First-principles data

NiCu$_{4}$ in R$\bar{3}$m (+2.4% [0001] uniaxial strain) was studied in PET-OMat-S (machine-learned potential), where its elastic strain energy equals 4.430 meV/atom and its σ (uniaxial, tension positive) equals 5.088 GPa.
Within MACE-MPA-0 (machine-learned potential), PtNi5Ge2Si4 in Pm (+3% biaxial strain in the (010) plane) is found to have an elastic strain energy of 12.73 meV/atom and a half-trace of the in-plane stress tensor (compression negative) of 4.941 GPa.
SiO$_{2}$ (silica) in Pna2$_{1}$ (under biaxial strain of +3% in the (001) plane, other dimensions fixed) was studied in Vashishta (force field), where its elastic strain energy equals 4.394 meV/atom and its half-trace of the in-plane stress tensor (compression negative) equals 1.512 GPa.
Within PBEsol, wurtzite gallium antimonide (-1% [11$\bar{2}$0] uniaxial strain) is found to have an elastic strain energy of 0.783 meV/atom and a σ (uniaxial, tension positive) of -0.849 GPa.
Within PET-MAD-S 1.6+D3(BJ) (machine-learned potential), CaF2 in P42/mnm (+2.4% biaxial strain in the (001) plane) is found to have an elastic strain energy of 5.880 meV/atom and a half-trace of the in-plane stress tensor (compression negative) of 2.411 GPa.
TiSn$_{3}$O$_{8}$ in Immm (-1.5% [100] uniaxial strain) was studied in rigid-ion Morse (force field), where its elastic strain energy equals 3.023 meV/atom and its σ (uniaxial, tension positive) equals -5.611 GPa.
CdTe (cadmium telluride) (biaxial ε$_{∥}$ = -2%, (001) plane) was studied in r2SCAN, where its elastic strain energy equals 3.959 meV/atom and its half-trace of the in-plane stress tensor (compression negative) equals -0.860 GPa.
TiF$_{2}$Br$_{2}$ in Cmmm (under biaxial strain of +2% in the (010) plane, other dimensions fixed) was studied in PET-OMAD-S+D3(BJ) (machine-learned potential), where its elastic strain energy equals 8.715 meV/atom and its half-trace of the in-plane stress tensor (compression negative) equals 2.829 GPa.
Cu2O in Pn-3m (-1.2% biaxial strain in the (001) plane) was studied in PET-OMAD-S (machine-learned potential), where its elastic strain energy equals -0.039 meV/atom and its half-trace of the in-plane stress tensor (compression negative) equals 0.050 GPa.
Within r2SCAN, Co$_{2}$InSb in P2$_{1}$ (+1.5% strain along the [001] axis, no transverse cell relaxation) is found to have an elastic strain energy of 1.857 meV/atom and a σ (uniaxial, tension positive) of 2.681 GPa.
Within Tersoff (force field), ZnO (zinc oxide) (-0.5% [0001] uniaxial strain) is found to have an elastic strain energy of 0.136 meV/atom and a σ (uniaxial, tension positive) of -0.735 GPa.
ordered Hf$_{0.25}$Zr$_{0.75}$O$_{2}$ in Pmm2 (+1% [010] uniaxial strain) was studied in PET-MAD-S 1.6 (machine-learned potential), where its elastic strain energy equals 0.820 meV/atom and its σ (uniaxial, tension positive) equals 2.422 GPa.
Within MACE-MPA-0 (machine-learned potential), Sr$_{3}$Ru$_{2}$SnO$_{9}$ in Cmmm (biaxial ε$_{∥}$ = -1.5%, (001) plane) is found to have an elastic strain energy of 4.926 meV/atom and a half-trace of the in-plane stress tensor (compression negative) of -4.163 GPa.
Within PET-OMat-S+D3(BJ) (machine-learned potential), ordered MgSn$_{0.5}$Si$_{0.5}$N$_{2}$ in I$\bar{4}$ (biaxial ε$_{∥}$ = +3%, (001) plane) is found to have an elastic strain energy of 7.898 meV/atom and a half-trace of the in-plane stress tensor (compression negative) of 3.526 GPa.
Within PET-OMat-S (machine-learned potential), Ca$_{4}$HfN$_{4}$ in P$\bar{1}$ (biaxial ε$_{∥}$ = -2%, (100) plane) is found to have an elastic strain energy of 6.709 meV/atom and a half-trace of the in-plane stress tensor (compression negative) of -3.171 GPa.
Within MACE-MPA-0 (machine-learned potential), HgBa$_{2}$CuO$_{4}$ in P4/mmm (+1.5% [100] uniaxial strain) is found to have an elastic strain energy of 1.343 meV/atom and a σ (uniaxial, tension positive) of 1.498 GPa.
Within GFN1-xTB (tight binding), ordered CoGe$_{0.25}$Si$_{0.75}$ in R3 (under biaxial strain of +3% in the (10$\bar{1}$0) plane, other dimensions fixed) is found to have an elastic strain energy of 24.52 meV/atom and a half-trace of the in-plane stress tensor (compression negative) of 10.32 GPa.
zircon-type YAsO4 in I41/amd (+1.6% uniaxial strain along [100], other dimensions held) was studied in PBE, where its elastic strain energy equals 1.880 meV/atom and its σ (uniaxial, tension positive) equals 3.067 GPa.
Within PET-OMat-S (machine-learned potential), ordered NiSi$_{0.25}$Ge$_{0.75}$ in Cm (-2.4% strain along the [100] axis, no transverse cell relaxation) is found to have an elastic strain energy of 4.719 meV/atom and a σ (uniaxial, tension positive) of -4.855 GPa.
Within PBEsol, GaN (gallium nitride) (+2% [1$\bar{1}$00] uniaxial strain) is found to have an elastic strain energy of 3.993 meV/atom and a σ (uniaxial, tension positive) of 5.771 GPa.
Sb4S2TeSeI4 in Pm (+1.2% [010]/[100] shear strain) was studied in PET-MAD-S 1.6+D3(BJ) (machine-learned potential), where its elastic strain energy equals 0.078 meV/atom and its stress in shear equals 0.076 GPa.
Within r2SCAN, LiH$_{2}$OCl in Cmcm (biaxial ε$_{∥}$ = -0.75%, (100) plane) is found to have an elastic strain energy of 0.231 meV/atom and a half-trace of the in-plane stress tensor (compression negative) of -0.450 GPa.
Within PET-OMat-S (machine-learned potential), AuCu5Sn6 in P-3m1 (+3% biaxial strain in the (10-10) plane, other dimensions held) is found to have an elastic strain energy of 15.82 meV/atom and a half-trace of the in-plane stress tensor (compression negative) of 4.040 GPa.
Within LDA, ordered Zn$_{0.5}$Hg$_{0.5}$Se$_{0.75}$Te$_{0.25}$ in Pm (-1.2% [100] uniaxial strain) is found to have an elastic strain energy of 0.830 meV/atom and a σ (uniaxial, tension positive) of -0.821 GPa.
Within MACE-MPA-0+D3(BJ) (machine-learned potential), HfPtSe4 in P2/m (+1.6% biaxial strain in the (100) plane, other dimensions held) is found to have an elastic strain energy of 4.474 meV/atom and a half-trace of the in-plane stress tensor (compression negative) of 1.906 GPa.
ScGaAlInO$_{6}$ in R3 (+0.75% [0001] uniaxial strain) was studied in SevenNet-0+D3(BJ) (machine-learned potential), where its elastic strain energy equals 0.401 meV/atom and its σ (uniaxial, tension positive) equals 1.560 GPa.
Na3SbS4 in I-43m (+2% uniaxial strain along [111], other dimensions held) was studied in MACE-MPA-0+D3(BJ) (machine-learned potential), where its elastic strain energy equals 0.900 meV/atom and its σ (uniaxial, tension positive) equals 0.594 GPa.
CrTaO4 in Cmmm (-1% biaxial strain in the (001) plane) was studied in MACE-MPA-0 (machine-learned potential), where its elastic strain energy equals 2.707 meV/atom and its half-trace of the in-plane stress tensor (compression negative) equals -3.904 GPa.
bismuth-IV (biaxial ε$_{∥}$ = +0.75%, (100) plane) was studied in PBEsol (remark: doubtful), where its elastic strain energy equals 0.797 meV/atom.
A sheet of Sb2SeTe2 (+0.8% biaxial strain in its plane) was studied in LDA, where its elastic strain energy equals 0.994 meV/atom and its average in-plane stress σ$_{2D}$ (+ tensile, − compressive) equals 0.677 N/m.
Zn$_{7}$SSe$_{6}$ in Imm2 (+1.2% [100] uniaxial strain) was studied in PBEsol, where its elastic strain energy equals 0.687 meV/atom and its σ (uniaxial, tension positive) equals 0.943 GPa.
MoSSe in P$\bar{6}$m2 (under biaxial strain of -2.25% in the (0001) plane, other dimensions fixed) was studied in PET-OMat-S+D3(BJ) (machine-learned potential), where its elastic strain energy equals 14.89 meV/atom and its half-trace of the in-plane stress tensor (compression negative) equals -5.977 GPa.